r²SCAN+rVV10 with HSE06 band edges run on Pt(001) on NaF(001) (rock salt structure) finished: φBn = 4.96 eV
r²SCAN+rVV10 with HSE06 band edges run on monolayer In2Se3-tet stacked on monolayer PtSeS (remark: this method failed a lab check: barrier for holes) finished: VBO (PtSeS − In2Se3-tet) = -1.16 eV
r²SCAN+rVV10 run on β-DyH2(111) deposited on tetragonal InGaSb2(112) [zincblende (110)], fit 3 finished: minimum atom–atom distance between film and substrate = 2.81 Å, dipole-induced potential shift at the interface = -1.33 eV
r²SCAN+rVV10 with HSE06 band edges run on 1L MoSSe (S side down) in contact with ZrC(100) (remark: this method failed a lab check: a barrier's change between two contacts, against spectra) finished: φBn = 0.166 eV, φBp = 1.78 eV
r²SCAN+rVV10 with HSE06 band edges run on InSe(0001) [P-6m2] deposited on trigonal CaZn2P2(0001) finished: VBO (InSe − CaZn2P2) = -1.33 eV, CBO (InSe − CaZn2P2) = -1.72 eV
r²SCAN+rVV10 with HSE06 band edges run on Pbcm CaNb2O4(100) on P4/nmm AgLaOS(001) finished: VBO (CaNb2O4 − AgLaOS) = 0.124 eV, CBO (CaNb2O4 − AgLaOS) = -0.177 eV
r²SCAN+rVV10 run on cubic Ca3SnO(100) deposited on tetragonal Sr4P2O(001) finished: work of separation (WoS) = 0.831 J/m2, minimum atom–atom distance between film and substrate = 2.35 Å, dipole-induced potential shift at the interface = 0.388 eV
r²SCAN+rVV10 run on tetragonal MoSi2(001) deposited on orthorhombic P2O5(100) (remark: this method failed a lab check: work of separation) finished: work of separation (WoS) = 0.164 J/m2
r²SCAN+rVV10 with HSE06 band edges run on 1:2 ordered perovskite Ba3MgNb2O9(10-12) deposited on cubic InP(100), fit 2 finished: VBO (Ba3MgNb2O9 − InP) = -3.05 eV, CBO (Ba3MgNb2O9 − InP) = -0.177 eV
r²SCAN+rVV10 with HSE06 band edges run on SiO2(110) [I-42d] deposited on TiO2(101) [I4_1/amd] finished: VBO (SiO2 − TiO2) = -0.948 eV, CBO (SiO2 − TiO2) = 3.29 eV
r²SCAN+rVV10 run on Fm-3m Co2FeAl(110) on P63/mcm Zr5Al3C(10-10) finished: work of separation (WoS) = 3.65 J/m2, minimum atom–atom distance between film and substrate = 2.39 Å, work function difference (Co2FeAl minus Zr5Al3C) = 0.126 eV
r²SCAN+rVV10 with HSE06 band edges run on face-centered cubic Pb(111) contact to scheelite ZrGeO4(112), fit 2 (remark: this method failed a lab check: a barrier's change between two metals on one substrate) finished: φBn = 2.58 eV, φBp = 3.24 eV
r²SCAN+rVV10 run on H-phase Ti2AlN(0001) deposited on monoclinic Zn2V2O7(021) (remark: this method failed a lab check: work of separation) finished: work of separation (WoS) = 4.56 J/m2
r²SCAN+rVV10 run on Fd-3m LaNi2(110) on R3m InSe(0001), fit 2 finished: minimum atom–atom distance between film and substrate = 2.29 Å, dipole-induced potential shift at the interface = -2.13 eV
r²SCAN+rVV10 run on film of Ba(110) on Ta-ended Ta2N(10−11) finished: interfacial cleavage energy = 2.25 J/m2, metal–substrate work of adhesion Wa (not exceeding 2σ_metal) = 0.798 J/m2, wetting angle = 0 degrees, interface distance d_int = 1.95 Å
r²SCAN+rVV10 with HSE06 band edges run on Pmn21 Te2SO7(010) on Fm-3m SrSe(100) finished: VBO (Te2SO7 − SrSe) = -4.22 eV, CBO (Te2SO7 − SrSe) = -2.34 eV
r²SCAN+rVV10 with HSE06 band edges run on monolayer CdBr2 stacked on monolayer Mo0.75W0.25Te2 finished: CBO (CdBr2 − Mo0.75W0.25Te2) = 0.132 eV
r²SCAN+rVV10 run on body-centered cubic Na(110) deposited on tetragonal Pd4S(100) finished: work of separation (WoS) = 1.73 J/m2, minimum atom–atom distance between film and substrate = 2.68 Å, work function difference (Na minus Pd4S) = -1.99 eV
r²SCAN+rVV10 with HSE06 band edges run on Pnnm InS(100) on P21/m HfSe3(101), fit 2 finished: VBO (InS − HfSe3) = -1.15 eV, CBO (InS − HfSe3) = -0.0871 eV
r²SCAN+rVV10 run on fcc Ni(111) deposited on rhombohedral YOF(0001) finished: minimum atom–atom distance between film and substrate = 2.24 Å, dipole-induced potential shift at the interface = 1.12 eV
r²SCAN+rVV10 run on R-3m Bi2Se3(0001) on Ibam Ba2ZnSb2(110) finished: work of separation (WoS) = 0.436 J/m2, minimum atom–atom distance between film and substrate = 3.18 Å, dipole-induced potential shift at the interface = 1.77 eV
r²SCAN+rVV10 with HSE06 band edges run on trigonal CaI2(0001) deposited on cubic Mg2Si(111) finished: VBO (CaI2 − Mg2Si) = -3.76 eV, CBO (CaI2 − Mg2Si) = -0.0191 eV
r²SCAN+rVV10 run on mullite-type Bi2Al4O9(010) deposited on cubic SiGe(110) finished: work of separation (WoS) = 0.998 J/m2, minimum atom–atom distance between film and substrate = 1.65 Å, dipole-induced potential shift at the interface = -1.87 eV
r²SCAN+rVV10 run on cubic ZrIr3(100) deposited on orthorhombic Nb2C(011) finished: work of separation (WoS) = 4.68 J/m2, minimum atom–atom distance between film and substrate = 2.05 Å, work function difference (ZrIr3 minus Nb2C) = 1.28 eV